compound  system  method  remark  result
gas-phase reaction Rh(EtCp)(chd) → Rh(cyclo[CH2CHCHCHCHCH]) + cyclo[C(CH2CH3)CHCH2CHCH]  chd: 1,3-cyclohexadiene  ωB97M-V//PBE0-D3(BJ)  not checked against measurements; a ground state's spin is unsure  298 K enthalpy of reaction 344.6 kJ/mol
gas-phase reaction NbOCl3 → NbOCl2 + Cl  -  CCSD(T)//PBE0-D3(BJ)  not checked against measurements  298 K enthalpy of reaction 428.3 kJ/mol
gas-phase oxidative addition of SiH4 to Ru(CO)3 to form RuH(SiH3)(CO)3  -  PW6B95-D3(BJ)//ωB97X-D3(BJ)  the same calculation in ωB97M-V missed its lab check on transition metals' reaction enthalpies  H(products) − H(reactants) at 298 K -152.3 kJ/mol
ligand-exchange pathway from NbI5 + SiH2Cl2 to NbClI4 + SiH2ClI in the gas phase  -  CCSD(T)//ωB97X-D3(BJ)  not checked against measurements  H(products) − H(reactants) at 298 K 14.8 kJ/mol
reaction of ZrF4 with Si2H6 to form Zr(SiH3)F3 and SiH3F in the gas phase  -  PBE0-D3(BJ)//ωB97X-D3(BJ)  not checked against measurements  H(products) − H(reactants) at 298 K 102.7 kJ/mol
the gas-phase reaction Si2H6 + HF → SiH2(SiH3)F + H2  -  ωB97M(2)//PBE0-D3(BJ)  -  molar enthalpy of reaction, Δ_rH_m, at 298 K -102.2 kJ/mol
the gas-phase abstraction SiH4 + Cl → SiH3 + HCl  -  ωB97M-V//ωB97X-D3(BJ)  -  H(products) − H(reactants) at 298 K -44.2 kJ/mol; ΔGr at 1 bar and 100 °C -56.9 kJ/mol; ΔGr at 1 bar and 200 °C -60.4 kJ/mol; ΔGr at 1 bar and 300 °C -63.9 kJ/mol; ΔGr at 1 bar and 400 °C -67.3 kJ/mol
TiF4 + SiF2 → Ti(SiF3)F3 (insertion, gas phase)  -  CCSD(T)//ωB97X-D3(BJ)  the same calculation in ωB97M-V missed its lab check on transition metals' reaction enthalpies  H(products) − H(reactants) at 298 K -81.0 kJ/mol